TaVC2 (P-6m2) / PET-OMat-S (machine-learned potential) / formation energy: -0.38 eV/atom
Fe2Mn (P-3m1) / LDA (remark: not the ground state; doubtful: it includes the strain energy of another functional's geometry) / formation energy: -0.05 eV/atom
Hf3V2 (P3m1) / PBEsol / formation energy: 0.27 eV/atom
TiSnSe4 (P-3m1) / rev-vdW-DF2 / formation energy: -0.71 eV/atom
Y2ScInN4 (I-4m2) / PBE+D2 / formation energy: -1.33 eV/atom
Pd2Ni2PtSi3 (Pm) / WC (remark: doubtful: it includes the strain energy of another functional's geometry) / formation energy: -0.43 eV/atom
SiSn (Fm-3m) / revTPSS (remark: doubtful: it includes the strain energy of another functional's geometry) / formation energy: 0.25 eV/atom
RuCo2Si6 (P-3m1) / LAK (remark: doubtful: it includes the strain energy of another functional's geometry) / formation energy: -0.16 eV/atom
CdHgSe2 (R3m) / r2SCAN / formation energy: -0.51 eV/atom
RbO (P63/mmc) / WC / formation energy: -1.15 eV/atom; vs measured: Rb2O2 (Immm): formation enthalpy = -472 kJ/mol (298 K)
InGaNAs (Pm) / r²SCAN+D3(BJ) (remark: doubtful: it includes the strain energy of another functional's geometry) / formation energy: -0.15 eV/atom
3C-carborundum (F-43m) / rev-vdW-DF2 / formation energy: -0.29 eV/atom; vs measured: formation enthalpy = -65.3 kJ/mol, or -0.338 eV/atom (β, cubic, 298 K)
Rb2CaH2Cl2 (P4/mmm) / PET-MAD-S 1.6+D3(BJ) (machine-learned potential) / formation energy: -1.50 eV/atom
Pt4NiGe5 (P3m1) / revTPSS (remark: doubtful: it includes the strain energy of another functional's geometry) / formation energy: -0.29 eV/atom
BiSbSe3 (Immm) / PBEsol / formation energy: -0.11 eV/atom
Pt2ReGa (Fm-3m) / SevenNet-0 (machine-learned potential) / formation energy: 0.00 eV/atom